First-principles data

Crystal & Space group & Case & Functional & Remark & Result \\
\hline
tetragonal ordered CsRbTe$_{0.75}$Se$_{0.25}$ & I4mm & - & PBEsol & - & formation energy from the elements -1.02 eV/atom \\
cubic Ra$_2$LaOsO$_6$ & Fm$\bar{3}$m & - & PBEsol & not the ground state & total magnetic moment per atom 0.28 μB/atom \\
Sc3Rh & Pnma & - & r2SCAN+SOC & doubtful: it includes the strain energy of another functional's geometry & formation energy from the elements -0.58 eV/atom \\
monoclinic Li$_3$LaAt$_6$ & C2 & neutral vacant lithium site (VLi) (site 2 of 3), 30-atom cell & PBEsol & doubtful: the moment doesn't fit the electron count, so bands are partly filled on this k-mesh & calculated widest DOS gap near the Fermi level E$_F$ 2.626 eV; calculated gap between the highest occupied and lowest unoccupied levels 0.000 eV \\
Co3PdNi2 & P4/mmm & (101) surface, 7.3 Å film & HSE06 & - & calculated band gap 0.00 eV \\
rhombohedral In$_7$P$_6$Sb & R3m & neutral vacant phosphorus site (VP) (site 2 of 6), 42-atom cell & B3LYP & doubtful & total magnetization of the cell 0.500 μ_B; largest single-site spin moment (m$_{max}$) 0.070 μ_B \\
tetragonal BaRuP & P4/nmm & (101) facet, 7.4 Å film & r2SCAN & - & electronic density of states near the Fermi level (within about 0.2 eV) 0.587 states/eV per atom \\
rhombohedral Ca$_3$Cu$_7$ZnAg & R$\bar{3}$m & - & PET-OMAD-S (machine-learned potential) & - & bulk modulus K 78 GPa \\
rhombohedral B$_4$PAsSb$_2$ & R3m & (11$\bar{2}$0) facet, 7.0 Å film & PBEsol & - & conduction band minimum below the vacuum level 4.76 eV \\
hexagonal UAuSn & P6$_3$/mmc & (11$\bar{2}$0) facet, 10.0 Å film & N12 & - & vacuum work function 3.57 eV \\
ordered In$_{0.75}$Ga$_{0.25}$Te$_{0.125}$Se$_{0.875}$ & - & cadmium replacing indium (CdIn) (site 3 of 6) in a sheet, 1 in 12 & HSE06 & doubtful & conduction band minimum below the vacuum level 5.51 eV \\
α-Si3N4 & P31c & Au substituting for Si (site 2 of 2), 1 in 12 & PBEsol & - & substitution energy 9.54 eV \\
HfSc5Rh4In6 & Amm2 & - & r2SCAN & - & ρ 7.907 g/cm3; average nearest-neighbor distance ⟨d$_{NN}$⟩ 2.811 Å; a-axis lattice constant 6.582 Å; unit cell dimension b 12.83 Å; lattice constant c 7.481 Å; avg. distance from Hf to its 12 NNs 3.030 Å \\
tetragonal ordered Mg$_3$In$_{0.75}$Ga$_{0.25}$ & P4/mmm & aluminum replacing magnesium (AlMg) (site 4 of 5), 1 in 48 & PBEsol & - & electronic density of states near the Fermi level (within about 0.4 eV) 0.382 states/eV per atom \\
Mg2Cd3Te5 & C2 & (100) surface, 10.2 Å film & PET-OMAD-S (machine-learned potential) & - & surface energy γ 0.52 J m⁻² \\
Mg3BN3 & P4/mmm & (110) surface, 6.5 Å film & r2SCAN & - & conduction band minimum below the vacuum level 2.95 eV \\
PdAl & P213 & Co substituting for Pd, 1 in 16 & r2SCAN+rVV10 & - & substitution energy 1.52 eV \\
AlGa4Sb3Se3 & Pmm2 & - & PBEsol & - & calculated band gap 0.23 eV \\
PtAgBi2 & P-3m1 & (10-10) surface, 11.5 Å film & PET-OMAD-S (machine-learned potential) & - & surface energy γ 0.63 J m⁻² \\
cubic TiNbFe$_4$ & F$\bar{4}$3m & neutral antisite niobium on the titanium sublattice (NbTi), 24-atom cell & PBEsol+DMFT & - & largest lasting magnetic moment of any d shell in the paramagnetic regime 0.842 μ_B; instantaneous d-shell moment (maximum over sites) 2.004 μ_B \\
orthorhombic Zr$_2$TaTiO$_8$ & C222 & - & PBEsol & - & electronic density of states near the Fermi level (within about 0.4 eV) 0.415 states/eV per atom; spin polarization around the Fermi energy 43.80 %; largest single-site spin moment (m$_{max}$) 0.460 μ_B \\
TaN & I41md & (110) surface, 9.2 Å film & HSE06 & - & average nearest-neighbor distance ⟨d$_{NN}$⟩ 2.135 Å; slab thickness between the outermost nuclei 8.108 Å; minimum nearest-neighbour distance 2.083 Å \\
tetragonal Ca$_2$Ni$_4$ZnP$_3$ & P$\bar{4}$m2 & neutral vacant nickel site (VNi) (site 2 of 3), 30-atom cell & PBEsol+DMFT & - & largest lasting magnetic moment of any d shell in the paramagnetic regime 0.089 μ_B; instantaneous d-shell moment (maximum over sites) 0.997 μ_B \\
tetragonal Sc$_4$TiIn$_5$ & P4/mmm & (110) facet, 6.6 Å film & PBEsol+DMFT & - & largest lasting magnetic moment of any d shell in the paramagnetic regime 0.850 μ_B; instantaneous d-shell moment (maximum over sites) 1.826 μ_B; mass enhancement m*/m 1.226 \\
BaSrAg2Zn2 & P-3m1 & (11-20) surface, 6.9 Å film & PBEsol & doubtful & electronic density of states near the Fermi level (within about 0.2 eV) 0.702 states/eV per atom \\
orthorhombic AgS$_2$ & Fmmm & 2D slab, 1 layer & r2SCAN+rVV10 & - & conduction band minimum below the vacuum level 5.11 eV \\
CoNi2Al2 & - & (10-11) film, about 9 Å thick (on the ordered crystal's own axes), with Si for the outermost Al & HSE06 & - & total magnetic moment per atom 0.49 μB/atom \\
monoclinic Ba$_2$Mg$_6$In & C2/m & (100) facet, 5.3 Å film & r2SCAN & - & electronic density of states near the Fermi level (within about 0.2 eV) 0.804 states/eV per atom \\
tetragonal MgIrZn$_2$ & I4/mmm & - & PBEsol & - & formation energy from the elements -0.28 eV/atom \\
cubic calcium pyrotantalate & Fd$\bar{3}$m & antimony replacing calcium (SbCa), 1 in 8 & optB88-vdW & - & calculated widest DOS gap near the Fermi level E$_F$ 1.853 eV; calculated gap between the highest occupied and lowest unoccupied levels 0.000 eV \\
Pb3Sn2SeTe4 & Imm2 & (100) surface, 8.9 Å film & r2SCAN & - & calculated direct gap E$_g$,dir 0.746 eV \\
Sr2Cu2CoO2Se2 & I4/mmm & - & PBEsol & - & electronic density of states near the Fermi level (within about 0.4 eV) 0.479 states/eV per atom; spin polarization around the Fermi energy -64.76 %; largest single-site spin moment (m$_{max}$) 1.850 μ_B \\